Calculated properties

1. CsSr₂Cl₅ [Immm]: r²SCAN+rVV10 electron DOS mass m_de 0.78 m₀, effective density of states for electrons at room temperature 1.7e+19 cm⁻³, energy separation between the two lowest conduction bands 0.61 eV, hole effective mass 12 m₀, hole DOS effective mass 11 m₀, effective density of states at the valence band edge at room temperature 9.4e+20 cm⁻³
2. Ba₃Pb₂PaO₉ [P3̄m1]: DFT-r2SCAN calculated bandgap energy 0.00 eV
3. AgCu₂TiS₄ [I4̄2m]: DFT-r2SCAN saturation magnetic polarisation J_s 0.061 T, spin polarization P at the Fermi energy -35 %
4. NbV₄Mn₅ [P4/mmm]: DFT-r2SCAN calculated bandgap energy 0.00 eV
5. Pd₃Pt [Cmmm]: DFT-r2SCAN volume-normalised absorption cross-section of a small spherical particle in water over 400–700 nm 13 μm²/μm³, volume-normalised absorption cross-section of a small spherical particle in water over 700–1350 nm 2.4 μm²/μm³
6. Ba₂SrSbO₆ [R3̄]: DFT-r2SCAN zz component of the Ba electric-field-gradient tensor in its principal axis system 4.05 ×10²¹ V/m², barium electric field gradient (EFG) asymmetry parameter 0.00, absolute value of eQV_zz/h at the barium nucleus 23.1 MHz, highest Ba NQR frequency 11.6 MHz, zz component of the Sr electric-field-gradient tensor in its principal axis system 2.88 ×10²¹ V/m², strontium electric field gradient (EFG) asymmetry parameter 0.00
7. YO [Fddd]: DFT-r2SCAN ρλ product along the least favorable axis 188 ×10⁻¹⁶ Ω m²
8. LiPr₂(CN₂)₂F₃ [C2/c]: DFT-r2SCAN electron DOS mass m_de 1.3 m₀, effective density of states for electrons at room temperature 3.9e+19 cm⁻³, energy separation between the two lowest conduction bands 0.58 eV, hole effective mass 5.4 m₀, hole DOS effective mass 8.0 m₀, effective density of states at the valence band edge at room temperature 5.7e+20 cm⁻³